[G0W0 from r²SCAN (with r²SCAN's spin-orbit coupling added)] RbInTe2 (I4/mcm): calculated ΔE_g (direct minus fundamental, SOC-corrected G0W0) = 0.53 eV
[G0W0 from r²SCAN (with r²SCAN's spin-orbit coupling added)] ZnCd2Te2Se (Cmc21): calculated ΔE_g (direct minus fundamental, SOC-corrected G0W0) = 0.00 eV
[G0W0 from r²SCAN (with r²SCAN's spin-orbit coupling added)] Al2Ag2SeS3 (C2): calculated ΔE_g (direct minus fundamental, SOC-corrected G0W0) = 0.00 eV